At the LDA level, CdAsP (I212121, #24) shows an atomic volume of 22.6 Å^3/atom.